Computed values

hydroxylated m-HfO2(-111) surface with terminal OH, bridging OH and H2O coverages of 2.3, 2.3 and 2.3 nm⁻², surface Hf atom (bonded to 6 O, and to N of the adsorbate; 1.9 Å below the adsorbate-free surface's top heavy atom) beside the adsorbed product of the step O-H* + Zr(NMe2)4 → O-Zr(NMe2)3* + HNMe2, 0.76 nm⁻² coverage / PBEsol ΔSCF on r2SCAN+rVV10 geometries (remark: its lab check passed, but had no case like this; the product may have lower forms; less sure for a transition metal in a compound) / Hf 4f7/2 CLS relative to the substrate component: 0.24 eV